DFT results

## Zr₂Cu₅Zn₅ (No. 47)
r²SCAN results
elastic constant (C44): 66.9 GPa
elastic constant (C55): 64.2 GPa
elastic constant (C66): 60.4 GPa

## Li₂(BH₄)(NH₂) (No. 148)
r²SCAN results
elastic constant (C15): -0.8 GPa

## Heusler Ru₂CrSn
r²SCAN results
elastic constant (C11): 360 GPa
elastic constant (C12): 150 GPa
elastic constant (C44): 147 GPa

## Y₄NiPd₃ (No. 6)
r²SCAN results
elastic constant (C44): 33.5 GPa
elastic constant (C55): 27.8 GPa
elastic constant (C66): 37.9 GPa
elastic constant (C15): -1.8 GPa
elastic constant (C25): 0.7 GPa
elastic constant (C35): -1.1 GPa

## Ta₂VW₅ (No. 139)
r²SCAN results
elastic constant (C11): 441 GPa
elastic constant (C12): 191 GPa
elastic constant (C13): 191 GPa
elastic constant (C33): 437 GPa
elastic constant (C44): 89.0 GPa
elastic constant (C66): 89.7 GPa

## BaSrTe4 (P4/nbm)
r²SCAN+rVV10 results
elastic constant (C11): 57.7 GPa
elastic constant (C12): 35.8 GPa
elastic constant (C13): 19.8 GPa
elastic constant (C33): 53.8 GPa
elastic constant (C44): 20.8 GPa
elastic constant (C66): 37.0 GPa

## Sc₂Zr₃Co₂ (No. 12)
r²SCAN results
elastic constant (C46): -1.5 GPa

## Y2Pd2Pt4B (I4/mmm)
r²SCAN results
elastic constant (C11): 198 GPa
elastic constant (C12): 183 GPa
elastic constant (C13): 146 GPa
elastic constant (C33): 231 GPa
elastic constant (C44): -1.0 GPa
elastic constant (C66): 42.1 GPa

## Ti2NbSnN (Cmcm)
r²SCAN results
elastic constant (C11): 217 GPa
elastic constant (C12): 99.4 GPa
elastic constant (C13): 170 GPa
elastic constant (C22): 205 GPa
elastic constant (C23): 120 GPa
elastic constant (C33): 251 GPa

## Zn₃V₉O₁₆ (No. 5)
r²SCAN+U results
elastic constant (C44): 79.2 GPa
elastic constant (C55): 78.0 GPa
elastic constant (C66): 76.6 GPa
elastic constant (C15): -2.0 GPa
elastic constant (C25): -1.7 GPa
elastic constant (C35): 4.4 GPa

## SrIn₃Al (No. 107)
r²SCAN results
elastic constant (C11): 60.6 GPa
elastic constant (C12): 44.7 GPa
elastic constant (C13): 25.8 GPa
elastic constant (C33): 98.6 GPa
elastic constant (C44): 18.9 GPa
elastic constant (C66): 19.1 GPa

## NiPtCu (No. 129)
r²SCAN results
elastic constant (C11): 325 GPa
elastic constant (C12): 142 GPa
elastic constant (C13): 191 GPa
elastic constant (C33): 219 GPa
elastic constant (C44): 125 GPa
elastic constant (C66): 81.6 GPa